First-principles data

r2SCAN on HSE06 geometries run on w-AlN, rhenium on the aluminum site (ReAl), charge +2, spin 1, about C3v symmetry, nucleus: N with 3 Al at 1.96 Å and 1 Re at 1.97 Å, 1.97 Å from the atom with the most spin (remark: in a test radical the isotropic part was over 25% off the all-electron value) finished: ¹⁴N isotropic hyperfine coupling constant = 1.68 MHz, dipolar hyperfine coupling T of ¹⁴N (A∥ = A_iso + 2T) = -1.81 MHz
DD-PBE0 on HSE06 geometries run on wurtzite GaN (P63mc), interstitial W, charge +2, spin 1, about Cs symmetry, nucleus: N with 4 Ga at 1.99 to 2.00 Å and 1 W at 2.54 Å, 2.54 Å from the atom with the most spin finished: ¹⁴N isotropic hyperfine coupling constant = 14.3 MHz, dipolar hyperfine coupling T of ¹⁴N (A∥ = A_iso + 2T) = 0.98 MHz, ¹⁴N NQCC = 0.30 MHz, spin-up minus spin-down electron count in the atom's Voronoi cell = 0.071 electrons